Calculated properties

| crystal | space group | system | theory | remark | result |
|---|---|---|---|---|---|
| In2Al2PAs3 | Cm | (010) surface, 10.3 Å film | DFT-PBEsol | - | theoretical energy band gap 0.8 eV |
| CN₂Nb₄Si | I4/mmm, #139 | - | PET-MAD-S 1.6 (machine-learned potential) | - | atomic volume 13 Å³ per atom |
| In2AlGaO6 | Cm | - | DFT-PBE | - | E_form -1.8 eV per atom |
| ordered Sn₀.₂₅Si₀.₇₅ | P3m1, #156 | Al_Sn, site fraction 1/9 | DFT (r2SCAN) | - | ΔE_sub -0.2 eV |
| wollastonite (CaO₃Si) | P-1, #2 | In_Si (site 2 of 3), site fraction 1/6 | DFT-PBEsol | - | total spin magnetic moment of the cell 1 μ_B; max. atomic spin moment m_s 0.133 μ_B |
| zinc-blende ClCu | - | (110) surface, 5.8 Å slab | DFT-PBE | doubtful: the cells may differ in a second way, such as a distortion that only some of them made, so their differences needn't come from the stated change | CBM depth below vacuum 3.8 eV |
| berndtite (S₂Sn) | P-3m1, #164 | nanosheet, number of layers: 2 | PBE+D3(BJ) | - | average nearest-neighbor distance 2.587 Å; thickness between the outermost atoms 8.786 Å; average layer-to-layer distance 5.818 Å |
| Pt2GeSi | P21/m | (010) surface, 3.6 Å film | DFT-PBEsol | - | γ_surf 1.1 J/m² |